Computed values

When one impact of a neutral 25 eV Kr atom on H-passivated 2×1 Si(100) surface with each dimer atom capped by a single H (incident along the normal, on a line that passes 1.92 Å from Si 1.2 Å below the top and 0.14 Å from Si 2.5 Å below the top, slab at 0 K) is calculated with r2SCAN molecular dynamics (remark: the slab is thin for this impact; one trajectory, not a mean), the final kinetic energy of the remaining atoms after 567 fs is 3.25 eV, the final potential energy gain after 567 fs is 14.37 eV and the E_diss (damping into the surrounding solid, end of the 567 fs run) is 7.34 eV.
When one impact of a neutral 25 eV Ar atom on initially bare TiN(100), after 11.2 exchanges per nm² of N for 2 O (incident along the normal, on a line that passes 1.72 Å from O 0.4 Å above the top and 1.61 Å from O 0.2 Å above the top, slab at 0 K) is calculated with r2SCAN molecular dynamics (remark: one trajectory, not a mean), the final kinetic energy of the remaining atoms after 325 fs is 5.96 eV, the final potential energy gain after 325 fs is 6.16 eV and the E_diss (damping into the surrounding solid, end of the 325 fs run) is 10.13 eV.
We ran r2SCAN molecular dynamics on one impact of a neutral 35 eV Ar atom on pristine Si0.5Ge0.5(100) in the p(2×2) asymmetric-dimer configuration (incident along the normal, aimed at a point 0.1 Å from the middle of the widest gap between the top atoms, on a line that passes 0.51 Å from Ge 2.9 Å below the top and 1.52 Å from Ge 4.3 Å below the top, slab at 0 K) (remark: one trajectory, not a mean) and found that its final kinetic energy of the remaining atoms after 478 fs is 5.63 eV, its final potential energy gain after 478 fs is 10.35 eV and its E_diss (damping into the surrounding solid, end of the 478 fs run) is 10.91 eV.
When one impact of a neutral 35 eV Ar atom on rearranged form of amorphous Si3N4 with F and NH (incident along the normal, on a line that passes 1.77 Å from H 0.7 Å above the top and 1.30 Å from N at the top, slab at 0 K) is calculated with r2SCAN molecular dynamics (remark: one trajectory, not a mean; a learned potential made the glass), the final kinetic energy of the remaining atoms after 354 fs is 9.03 eV, the final potential energy gain after 354 fs is 9.20 eV and the E_diss (damping into the surrounding solid, end of the 354 fs run) is 14.78 eV.
When one impact of a neutral 25 eV Kr atom on single layer of MoS2 (incident along the normal, on a line that passes 1.44 Å from S at the top and 1.89 Å from S at the top, slab at 0 K) is calculated with r2SCAN molecular dynamics (remark: one trajectory, not a mean), the final kinetic energy of the remaining atoms after 404 fs is 5.33 eV, the final potential energy gain after 404 fs is 8.72 eV and the E_diss (damping into the surrounding solid, end of the 404 fs run) is 2.55 eV.
When one impact of a neutral 50 eV Ar atom on substrate-free graphene (incident along the normal, on a line that passes 0.76 Å from C at the top and 0.86 Å from C at the top, slab at 0 K) is calculated with r2SCAN molecular dynamics (remark: one trajectory, not a mean), the final kinetic energy of the remaining atoms after 269 fs is 12.29 eV, the final potential energy gain after 269 fs is 22.08 eV and the E_diss (damping into the surrounding solid, end of the 269 fs run) is 6.83 eV.
We ran r2SCAN molecular dynamics on one impact of a neutral 25 eV Kr atom on bare Cu(111) (incident along the normal, aimed at a point 0.1 Å from the highest Cu atom, on a line that passes 0.10 Å from Cu at the top and 1.36 Å from Cu 2.1 Å below the top, slab at 0 K) (remark: one trajectory, not a mean) and found that its final kinetic energy of the remaining atoms after 602 fs is 2.99 eV, its final potential energy gain after 602 fs is 5.79 eV and its E_diss (damping into the surrounding solid, end of the 602 fs run) is 15.50 eV.